Computed values

Task: estimate the PBEsol on HSE06 geometries result for a B interstitial (B_{i}) in alpha-quartz silicon dioxide (charge state +2, total spin 1/2, approximate point group C1) (remark: this charge is never the stable one).
Answer: net spin magnetization summed over all B sites 0.70 electrons, net spin magnetization summed over all O sites 0.26 electrons and net spin magnetization summed over all Si sites 0.04 electrons